First-principles data

1. 5-layer stack of WS2 in AbA CaC BcB CbC BcB stacking, stacking written from the bottom layer up, anion sites capitalized: HSE06 on r2SCAN+rVV10 geometries (remark: not checked against measurements) CBM energy at 0.53 of the distance from Γ to K, referenced to the top-surface vacuum level -3.822 eV, wavefunction weight on layer 1 from the bottom at the conduction band edge E_c 2 %, wavefunction weight on layer 2 from the bottom at the conduction band edge E_c 12 %, wavefunction weight on layer 3 from the bottom at the conduction band edge E_c 33 %, wavefunction weight on layer 4 from the bottom at the conduction band edge E_c 37 %, wavefunction weight on layer 5 from the bottom at the conduction band edge E_c 15 %